First-principles data

| Crystal | Symmetry | Method | Remark | net spin moment [μ_B/atom] |
|---|---|---|---|---|
| ScNiPdSi3 | I4/mmm | r²SCAN | - | 0.00 |
| YNi₂B₂ | I4/mmm | LDA | - | 0.00 |
| NiMn₂Cr₂O₈ | C2/m | r²SCAN | the magnetic order is undecided | 0.77 |
| Cs₂GaBi | C2/c | PBE | - | 0.00 |
| CaMn₄O₈ | C2/m | r2SCAN+U | the magnetic order is undecided | 1.08 |
| high-temperature monoclinic BiPO₄ | - | r²SCAN | - | 0.00 |
| BaB₃O₅Cl | P4̄2₁m | r²SCAN | - | 0.00 |
| MgB₄C₂N₂ | Cmce | r²SCAN | - | 0.00 |